| compound | theory | remark | E_m of interstitial O along [001] [eV] | E_m of interstitial O along [13̄0] [eV] |
|---|---|---|---|---|
| oxygen grain-boundary diffusion along the CSL Σ5 (310)[001] symmetric tilt boundary in face-centred cubic silver | RPBE | the same calculation in r2SCAN missed its lab check | 0.25 | 0.53 |